Compound; Method; Remark; Result
Ti–Ta–O glass (16.7 at.% Ti, 14.2 at.% Ta and 69 at.% O); r²SCAN+rVV10; a learned potential made the glass; "density 5.966 g/cm³; Young's modulus 107 GPa; mean coordination of the cations 5.60; mean bond length 1.948 Å; formation energy -3.15 eV/atom"
Zn–In–Ga–Sn–O glass (32.2 at.% Zn, 6 at.% In, 5.5 at.% Ga, 2.3 at.% Sn and 54 at.% O); r2SCAN; a learned potential made the glass; static dielectric constant 13.6
In–Sn–Zn–Al–O glass (26.3 at.% In, 7.1 at.% Sn, 3.5 at.% Zn, 2.4 at.% Al and 60.7 at.% O); r²SCAN+rVV10; a learned potential made the glass; "density 6.661 g/cm³; Young's modulus 121 GPa; mean coordination of the cations 5.60; mean bond length 2.125 Å; formation energy -1.85 eV/atom"
Ti–La–Al–Nb–O glass (16.3 at.% Ti, 6.9 at.% La, 6.2 at.% Al, 5.2 at.% Nb and 65.3 at.% O); r²SCAN with HSE06's shift; a learned potential made the glass; "computed Tauc gap 4.35 eV; refractive index at 633 nm 2.161"